DFT results

r²SCAN on HSE06 geometries gives Sc on Si's site next to interstitial O in 4H-SiC (space group P63mc) (4H polytype, charge +1, spin 1, on the quasi-cubic site of Si, about C1 symmetry, nucleus: Sc with 1 O at 2.03 Å and 5 C at 2.08 to 2.63 Å, part of the defect, 2.48 Å from the atom with the most spin) (remark: transition-metal guests' couplings missed their lab check; the ground state is unsure; the orbital term is left out, and may be large) a scandium-45 isotropic hyperfine constant of -0.33 MHz and a (A∥ − a_iso)/2 for the ⁴⁵Sc nucleus of 14.8 MHz.